First-principles data

Task: estimate the PBEsol result for tetragonal magnesium zinc oxide (MgZn2O3) (I-4m2, tetragonal) (ε_biax = +2% in the (100) plane, all other strains zero).
Answer: strain energy per atom 8.363 meV atom⁻¹ and avg. in-plane stress (+ = tension) 5.718 GPa

Task: estimate the PBE result for tetragonal calcium zinc nitride (Ca2ZnN2) (I4/mmm, tetragonal) (at a pressure of 16 GPa) (remark: without LO-TO splitting).
Answer: top zone-centre optical mode 721 1/cm